{"formula": "elemental silicon-I", "case": "defect pair of a substitutional Se dopant and a substitutional Te dopant, charge +1, spin 1/2, about C3v symmetry, nucleus: Si with 3 Si at 2.33 to 2.35 Å and 1 Te at 2.57 Å, 4.83 Å from the atom with the most spin, mean of 3 alike", "xc": "hybrid DFT (HSE06)", "remark": "probably depends on the cell's size; sensitive to the k-mesh; the isotropic part lacks core polarization", "isotropic part of the ²⁹Si hyperfine tensor [MHz]": -2.27, "²⁹Si dipolar hyperfine coupling T (A∥ = a_iso + 2T) [MHz]": -1.26}
{"formula": "4H-SiC", "sg": "P63mc", "case": "Re on Si's site, 4H polytype, charge +2, spin 1/2, on the quasi-cubic site of Si, about C1 symmetry, nucleus: Si with 4 C at 1.87 to 1.94 Å, 3.18 Å from the atom with the most spin", "xc": "r2SCAN on HSE06 geometries", "remark": "the isotropic part lacks core polarization", "isotropic part of the ²⁹Si hyperfine tensor [MHz]": -31.5, "²⁹Si dipolar hyperfine coupling T (A∥ = a_iso + 2T) [MHz]": -2.89}